{"formula": "ScIrGa2", "sg": "Cmcm", "case": "(110) surface, 11.5 Å film", "xc": "rMS-RPBEl", "work function [eV]": 3.36}